Calculated properties

| formula | symmetry | case | theory | remark | result |
|---|---|---|---|---|---|
| CrRu3 | Pmmn | (100) surface, 8.4 Å film | vdW-DF3-opt1 | - | workfunction 4.99 eV |
| Mg2Cd2Zn3O7 | R3m | - | DFT-r2SCAN | - | lattice parameter a 3.296 angstrom; cell length c 57.91 angstrom |
| Ge2Sb2SeTe4 | Cm | (010) surface, 11.8 Å film | rMS-RPBEl | - | ionisation energy 4.57 eV |
| Cu5PtSc6(0 1 0) | No. 65 | 20.5 Å film | DFT-HSE06 | - | density of states within about 0.2 eV of the Fermi energy 0.543 states/eV per atom |
| Hf4S8Te2Zr | - | neutral S vacancy (VS) (site 2 of 4) in a sheet, 30-atom cell | DFT-HSE06 | - | E_vac − E_CBM 4.57 eV |
| antiferrodistortive O3SrTi | - | Na dopant on a Ti site (NaTi), 1 in 8 | DFT-r2SCAN | - | total spin magnetic moment of the cell 2.995 μB; maximum local spin moment 0.271 μB |
| BPt2Rh4Sc2(1 0 1) | No. 139 | 13.8 Å film | DFT-HSE06 | - | workfunction 4.66 eV |
| CrRbSe4Sn | No. 6 | neutral Se vacancy (VSe) (site 1 of 4), 28-atom cell, from the pure elements | DFT-PBEsol | doubtful: the cells may differ in a second way, such as a distortion that only some of them made, so their differences needn't come from the stated change | defect formation enthalpy ΔHf 1.29 eV |
| N2Zr3 | No. 167 | neutral interstitial Zr (Zr_i), 30-atom cell | LAK | - | density of states within about 0.4 eV of the Fermi energy 0.452 states/eV per atom |
| RbLi2F3 | I4/mmm | (100) surface, 7.7 Å film | r²SCAN+D3(BJ)-ATM | - | ionisation energy 7.21 eV |
| La2TaIr3Si4 | P-4m2 | - | DFT-r2SCAN | - | density of states within about 0.4 eV of the Fermi energy 0.546 states/eV per atom |
| F8SrY2 | No. 123 | neutral interstitial Y (Y_i), 33-atom cell | DFT-HSE06 | - | theoretical widest band gap in the vicinity of the Fermi level 7.551 eV; theoretical highest occupied to lowest unoccupied eigenvalue gap 0.000 eV; total spin magnetic moment of the cell 1 μB; maximum local spin moment 0.257 μB |
| Zn2SiO4 | R-3 | Sb substituting for Zn (site 2 of 2), 1 in 12 | r²SCAN+rVV10 | doubtful: differences from other cells or methods may come from unequal k-meshes, smearings or other settings | maximum local spin moment 0.154 μB |
| cubic FeO3Sr | - | Zn dopant on a Fe site (ZnFe), 1 in 8 | r²SCAN+rVV10 | doubtful | substitution energy E_sub 1.54 eV |
| W2S2SeTe | Cm | - | PET-OMat-S+D3(BJ) (machine-learned potential) | - | volume per atom 20.0 Å3/atom |
| AgBHg2S4 | No. 31 | Se dopant on a S site (SeS) (site 3 of 3), 1 in 16 | DFT-HSE06 | - | theoretical widest band gap in the vicinity of the Fermi level 1.577 eV; theoretical highest occupied to lowest unoccupied eigenvalue gap 1.577 eV |